Simulation summary

Compound & Space group & Case & Functional & Remark & Result \\
\hline
Cs$_{2}$InCl$_{5}$ & I4mm & neutral V$_{\mathrm{Cl}}$ defect (1-fold site), calculated in a cell of 32 atoms & r²SCAN & - & average outward relaxation of the first-neighbor shell around the defect -0.498 Å; largest host-atom relaxation distance 0.498 Å \\
Ba$_{2}$NiCu & R3m & - & DFT-LDA & doubtful: it includes the strain energy of another functional's geometry & formation energy 0.11 eV atom⁻¹ \\
Ti2C & R-3m & N substituting for C, 1 in 12 & GGA-PBEsol & doubtful: it relaxed to a cell whose proportions differ from the given one's by over 8% & substitution energy E$_{sub}$ -2.11 eV \\
Zn$_{2}$PN$_{3}$ & Cmc2$_{1}$ & - & PET-OMAD-S (machine-learned potential) & - & average volume per atom 10.4 Å³/atom \\
Ag7In & Fm-3m & Sn substituting for In, 1 in 4 & r²SCAN & - & unit-cell parameter a 8.296 Å; average bond length at the dopant site (12 nearest neighbors) 2.944 Å; per-atom volume change ΔV/V$_{0}$ 0.273 % \\
NbPtGe & P-6m2 & - & GGA-PBEsol & - & bulk modulus K 213 GPa \\
rubidium hexabromotellurate (Rb$_{2}$TeBr$_{6}$) & I4/m & (101) face, t$_{film}$ = 12.4 Å & GGA-PBEsol & - & surface energy 0.06 J m⁻² \\
KAuC$_{2}$(110) slab & P4/mmm & t$_{film}$ = 14.9 Å & rVV10 & - & calculated direct band gap 1.737 eV \\
B20 RuGe & P213 & Cl substituting for Ge, 1 in 16 & SOGGA & doubtful & total spin magnetic moment of the cell 0.319 Bohr magnetons; maximum site-projected spin moment 0.047 Bohr magnetons \\
ordered In$_{0.5}$Al$_{0.5}$P$_{0.5}$Sb$_{0.5}$(11-20) slab & R3m & t$_{film}$ = 10.5 Å & PET-OMat-S (machine-learned potential) & - & surface energy 0.23 J m⁻² \\
ordered HgSe$_{0.5}$Te$_{0.5}$(100) slab & P-4m2 & t$_{film}$ = 15.7 Å & HISS+SOC & - & ionization potential 5.43 eV \\
FeCo$_{4}$Pt(10-10) slab & P6/mmm & t$_{film}$ = 10.4 Å & r²SCAN & - & net magnetic moment μ 1.83 μ_B/atom \\